Crystal  Space group  Case  Method  Remark  Result
Nb2SnPtS8  Pm  -  r2SCAN  doubtful: it includes the strain energy of another functional's geometry  formation energy per atom -0.81 eV per atom
AlNiPdHf  P-3m1  -  r²SCAN+rVV10  -  calculated energy band gap 0.00 eV
Cr3Hf2Si  P6_3/mmc  -  HSE06  -  density of states within about 0.4 eV of the Fermi energy 0.643 states/eV per atom
InPt2Np2  P4/mbm  -  r²SCAN+SOC  -  density of states within about 0.2 eV of the Fermi energy 0.940 states/eV per atom; maximum spin magnetic moment on a single atom 3.455 μB; maximum on-site orbital magnetic moment (absolute value) 1.534 μB
cubic PdSe2  -  Lu dopant on a Pd site, 1 in 8  r²SCAN+D3(BJ)-ATM+SOC  -  density of states within about 0.4 eV of the Fermi energy 0.551 states/eV per atom
WHfSi2C4  P3m1  -  PET-MAD-S 1.6 (machine-learned potential)  -  formation energy per atom -0.02 eV per atom
Fe5Mn3(11-20)  R-3m  3.6 Å film  PBEsol  not the ground state; doubtful  surface formation energy 3.56 J/m²
SnInNi3S2  R-3m  -  HSE03  -  density of states within about 0.4 eV of the Fermi energy 0.302 states/eV per atom